Computed values

Compound  Space group  Method  r2SCAN-calculated ε_inf
NbO₂F  R3̄m  r2SCAN meta-GGA  3.62
CuMgCdInSe₄  Pc  r2SCAN meta-GGA  6.95
Rb3Y(AsO4)2  P-3m1  r2SCAN meta-GGA  2.81
Sr(CF₄)₆(PF₆)₂  R3̄  r2SCAN meta-GGA  1.73
Li2MgCdHfO5  C2  r2SCAN meta-GGA  3.70
Ga3VO7  C2  r2SCAN meta-GGA  4.21
Cs₈AuTl₃In₅Ga₃  R3c  r2SCAN meta-GGA  9.39
Rb₁₀MoAs₁₄O₂S₂I₂  P1  r2SCAN meta-GGA  3.82
Tl2HgGeTe4  I-42m  r2SCAN meta-GGA  14.04
SrZr(BO3)2  P63/m  r2SCAN meta-GGA  3.20
NbVO5  Pnma  r2SCAN meta-GGA  4.84
Ca₂SiO₄  P4/mmm  r2SCAN meta-GGA  3.52